{"formula": "the reaction MoOF3* → MoOF2* + F* on Mo(110) precovered with 10.7 O per nm²", "case": "1.12 nm² cell", "xc": "rev-vdW-DF2", "remark": "the layer has a lower arrangement that the search missed; the layer rearranges into a higher form than its reference, and a lower one may exist", "r(Mo···F) of the scissile bond in the transition structure [Å]": 2.57, "abs(ν_imag) at the TS, rigid slab [cm-1]": 164, "transition-state net Bader charge of the adsorbate [e]": -1.33, "ΔZPE‡ (forward) [eV]": -0.01}